Computed values

Formula; Symmetry; Case; Method; Remark; Result
gas-phase dissociative electron attachment e⁻ + TeHPh → TeH + Ph⁻; -; -; CCSD(T)//ωB97X-D3(BJ); not checked against measurements; thermochemical threshold energy at 0 K 1.56 eV
silanol-terminated SiO2 (α-cristobalite, (101) face) with 4.9 single ≡Si–OH sites per nm²; -; "N atom (in C4H14N3Sn; bonded to 2 C and Sn; one of 2 alike) of the adsorbed product of the step O-Sn(NMe2)3* + NH3 → O-Sn(NH2)(NMe2)2* + HNMe2 (earlier: Sn(NMe2)4 binds at O-H and loses NMe2 as HNMe2), adsorbed at a surface density of 0.61 × 10¹⁴ per cm²"; r2SCAN on r2SCAN+rVV10 geometries; the product may have lower forms; "Bader charge of N (ground state) -1.25 e; Bader charge of N (with the core hole, counting its charge) -1.17 e; adsorbate's gain of Bader electrons with the core hole (which overstates the charge transfer) 0.11; range of the initial-state N 1s shifts over the like atoms (highest less lowest) 0.32 eV"
substitutional Ge at the Zr site 4.3 Å below the Si-terminated ZrSi2(021) surface; -; axes c < a < b; BEEF-vdW on rescaled rev-vdW-DF2 geometries; the same calculation in rev-vdW-DF2 missed its lab check on pure metals; substitution energy (Ge taken from solid Ge, Zr returned to solid Zr) 4.72 eV
Si(100)-(2×1) with two F atoms per dimer, one at each end; -; "C atom (bonded to 3 H and N; one of 2 alike) of intact adsorbed SiMe3(NMe2), adsorbed at a surface density of 0.85 × 10¹⁴ per cm²"; r2SCAN ΔSCF on r2SCAN+rVV10 geometries; not checked against measurements; "core-level C 1s binding-energy shift (relative to C bonded to 3 H and N in gaseous SiMe3(NMe2)) 0.92 eV; initial-state part of the C 1s shift (relative to C bonded to 3 H and N in gaseous SiMe3(NMe2)) 2.57 eV; final-state (screening) part of the C 1s shift (relative to C bonded to 3 H and N in gaseous SiMe3(NMe2)) -1.65 eV"
γ-titanium monoaluminide; -; -; r2SCAN + Boltzmann transport with electron-phonon scattering; this method missed its lab check on Hall coefficients for a constant mean free path; "ordinary weak-field Hall coefficient at 295 K (negative if electron-like) (field along a) -1.49 ×10⁻¹⁰ m³/C; ordinary weak-field Hall coefficient at 295 K (negative if electron-like) (field along c) -0.275 ×10⁻¹⁰ m³/C; ordinary weak-field Hall coefficient at 295 K (negative if electron-like) (averaged over directions) -1.08 ×10⁻¹⁰ m³/C; phonon-limited Hall mobility at 295 K (from the means over directions) 6.6 cm²/(V s)"
bare Ru(0001); -; "HfCl4 adsorbed on a full inhibitor layer of butanethiol (bound by BuSH → C4H9S* + ½ H2; 5.7 per nm²), 1.57 nm² cell"; r2SCAN+rVV10; not checked against measurements; molecular adsorption energy (negative if bound) -0.38 eV
InGaZnO4 (indium gallium zinc oxide); P2/m; Zn-site vacancy, no cation disorder, net spin moment 0 μB in charge state 0 and 1 μB in charge state -1, charge state 0 being a metastable configuration; HISS + one-dimensional multiphonon theory with HSE06 coupling; "one charge is never the lowest (negative U); may be a broken-symmetry spin state; the carrier changes its orbital on the way; from an extrapolated curve; near or past the s-wave limit, so it only shows fast capture; such values missed their lab check badly, and real capture can be far faster"; direct multiphonon capture cross-section at 300 K (hole capture at charge -1) 1.2e-12 cm²
gaseous IrOBr; -; name: bromooxoiridium; binary-encounter-Bethe (BEB) theory on Hartree-Fock orbitals with an ωB97M-V threshold; "not checked against measurements; Hartree-Fock's electronic state may differ from DFT's"; "peak total electron-impact ionization cross section 9.78 Å²; electron energy at the peak of the ionization cross section 78 eV"